Computed values

With MVS, we obtain for a slab model of the (001) surface of Cu<sub>4</sub>Pt<sub>2</sub>La<sub>3</sub> (about 8 Å thick ({10-11} on the underlying hexagonal axes)) a density of states within about 0.2 eV of the Fermi energy of 0.633 states/eV per atom. Calculations on an In-on-Zn substitution (In<sub>Zn</sub>) in ZnSrOTe [P2<sub>1</sub>, no. 4] (1 in 8) with MS0 yield a net μ<sub>spin</sub> per cell of 1 μ_B and a highest spin moment of any atom of 0.244 μ_B. With DFT (LDA), we obtain for GaAl<sub>3</sub>Te<sub>10</sub> [Cm, no. 8] (remark: doubtful: it includes the strain energy of another functional's geometry) an energy of mixing ΔE<sub>mix</sub> (reference states: Ga<sub>2</sub>Te<sub>5</sub> and Al<sub>2</sub>Te<sub>5</sub>, both in space group Cmc21) of -0.441 meV/atom. Calculations on K substituting for La in LaIr3Pt2 [P6/mmm] (1 in 6) with BEEF-vdW yield a density of states within about 0.4 eV of the Fermi energy of 0.901 states/eV per atom. With DFT-PBEsol, we obtain for Zn<sub>4</sub>BeTe<sub>5</sub> [Cm, no. 8] a median energy of optical transitions of 4.466 eV. Calculations on Sn<sub>4</sub>Au<sub>2</sub>Cu [P-1, no. 2] with DFT-PBEsol yield a density of states within about 0.4 eV of the Fermi energy of 0.361 states/eV per atom. With DFT-r2SCAN, we obtain for a P-on-S substitution (P<sub>S</sub>) in a sheet of Ta<sub>2</sub>S (1 in 8) (remark: doubtful) an E<sub>vac</sub> − E<sub>F</sub> of 4.03 eV. With MACE-MPA-0 (machine-learned potential), we obtain for a neutral La vacancy defect (Vac<sub>La</sub>) (14-fold site) in La<sub>2</sub>O [P4/mmm, no. 123] (24-atom cell, La-rich) an E<sub>f</sub> of 1.65 eV. Calculations on VP<sub>4</sub> [C2/m, no. 12] with DFT-PBEsol yield an enthalpy of formation of -0.42 eV/atom. With DFT-r2SCAN, we obtain for the GaCu<sub>3</sub>Au<sub>3</sub>(0001) surface [P6<sub>3</sub>/m, no. 176] (9.0 Å film) an average distance from each atom to its closest neighbor of 2.599 Å, a geometric slab thickness excluding atomic radii of 6.989 Å and a closest atom–atom distance of 2.554 Å. Calculations on a sheet of Ga2TeSe [P63mc] (2 layers) with PET-MAD-S 1.6+D3(BJ) (machine-learned potential) yield a cleaving energy of 0.31 J/m^2. Calculations on Sb6SeS5 [P1] with PET-MAD-S 1.6 (machine-learned potential) (remark: doubtful: it includes the strain energy of another functional's geometry) yield an energy of mixing ΔE<sub>mix</sub> (reference states: SbSe and SbS, both in space group Imm2) of 1.471 meV/atom.